Formula; Case; Functional; Remark; Result
low-density amorphous structure of InGaZnO4 at 5.24 grams per cubic centimetre; "O atom (bonded to 1 In, 1 Ga and 1 Zn; 3.08 Å from the defect) at an O vacancy holding one H (charge -1; as H on metal; the missing O was bonded to 1 Ga and 2 Zn; nearest metals Zn at 1.6 Å, Ga at 1.7 Å, Zn at 2.1 Å, Zn at 2.8 Å and Zn at 3.7 Å)"; r²SCAN; "not checked against measurements; a learned potential made the glass; it may ionize in a larger cell; metals trap two of the electrons, and in HSE06 such forms are almost never as stable as charge +1; without the cell's charged background, about 0.2 eV higher per unit of positive charge; with the core hole its sign may differ"; "initial-state O 1s binding-energy shift (relative to its element's mean in the defect-free film) -0.44 eV; initial-state O 1s binding-energy shift (relative to the same atom without the defect) 0.02 eV"
alpha-quartz silicon(IV) oxide; V_O–Sn_Si pair, charge +1, spin 1/2, about C1 symmetry, nucleus: O with 2 Si at 1.62 to 1.63 Å, 3.35 Å from the atom with the most spin; r2SCAN on HSE06 geometries; this charge is never the stable one; "quadrupole coupling eQVzz/h of ¹⁷O -5.03 MHz; net spin on the atom (in its Voronoi cell) 0.016 electrons"